First-principles data

crystal & symmetry & case & measured & theory & remark & result \\
\hline
Ni2Al & Cmc21 & at 2.5 GPa & - & hybrid DFT (HSE06) & - & mean atomic volume 11.5 Å^3/atom \\
GeSi$_3$C$_3$Sn & Amm2 & - & - & DFT (LDA) & doubtful: it includes the strain energy of another functional's geometry & formation energy 0.27 eV per atom \\
SrAg$_2$Te$_2$ & P$\bar{3}$m1 & - & - & DFT-PBEsol & - & harmonic mean of the directional hole effective masses 0.185 m_e \\
PdSnF$_6$ & R$\bar{3}$ & biaxially strained by +1.5% in the (0001) plane & unstrained PdSnF6 (LiSbF6 type, R-3): c = 14.64 Å & DFT (r2SCAN) & - & unit-cell parameter c 14.45 Å; theoretical density 4.711 g/cc; ⟨d$_{NN}$⟩ 2.003 Å; shortest Pd nearest-neighbour distance 2.147 Å; longest Pd bond length in the first coordination shell 2.147 Å; ε$_{zz}$ (z normal to the (0001) plane) -0.879 % \\
TaRu$_4$Al$_3$ & P4/mmm & - & - & SCAN & - & density of states within about 0.2 eV of the Fermi energy 0.505 states/eV per atom \\
SrTiPt$_2$Ga & I$\bar{4}$m2 & biaxially strained by -1.5% in the (001) plane & - & PBEsol+DMFT & - & maximum PM-phase persistent d-shell moment 0.296 μ_B; maximum short-time (τ = 0) d-shell moment 1.623 μ_B; quasiparticle mass renormalization 1.148 \\
SmBi$_2$O$_4$Cl & P4/mmm & - & - & DFT (r2SCAN) & doubtful: the cell isn't fully relaxed & computed electronic band gap 0.53 eV \\
Hf$_4$C$_2$SbP & P$\bar{6}$m2 & - & - & HISS & - & density of states within about 0.2 eV of the Fermi energy 0.369 states/eV per atom \\
CsCu$_2$BiCl$_6$ & R$\bar{3}$ & uniaxially strained by -3% along [0001] & - & DFT (r2SCAN) & - & a-axis length 6.960 Å; unit-cell parameter c 23.66 Å; theoretical density 3.421 g/cc; ⟨d$_{NN}$⟩ 2.396 Å; shortest Cu nearest-neighbour distance 2.220 Å; longest Cu bond length in the first coordination shell 2.220 Å \\
Mg$_3$Pd$_6$Ag$_2$Au & C2/m & - & - & DFT-PBEsol & - & bulk elastic modulus 138 GPa \\
BaSrSbI & R3m & - & - & hybrid DFT (HSE06) & - & computed electronic band gap 1.74 eV \\
ilmenite MnIrO$_3$ & - & - & - & mBEEF & not the ground state & net spin moment 0.00 μ_B/atom \\